Task: estimate the PBEsol on HSE06 geometries result for Cd_Ga in wurtzite gallium nitride (P63mc) (charge 0, spin 1/2, about Cs symmetry, nucleus: Ga with 4 N at 1.91 to 1.95 Å, 4.77 Å from the atom with the most spin, mean of 2 alike) (remark: the isotropic part lacks core polarization).
Answer: Fermi contact term for ⁶⁹Ga -10.5 MHz and Ga-69 dipolar hyperfine constant A_dip (A∥ = A_iso + 2A_dip) 0.80 MHz

Q: What does PBEsol on HSE06 geometries give for a vanadium substitutional on Ga in monoclinic gallium oxide (charge +1, spin 1/2, on the Ga site with 6 O at a mean 2.00 Å, about Cs symmetry, nucleus: Ga with 6 O at 1.92 to 2.15 Å, 3.15 Å from the atom with the most spin, mean of 2 alike) (remark: the isotropic part lacks core polarization)?
A: The Fermi contact term for ⁶⁹Ga is 6.61 MHz and the Ga-69 dipolar hyperfine constant A_dip (A∥ = A_iso + 2A_dip) is 0.59 MHz.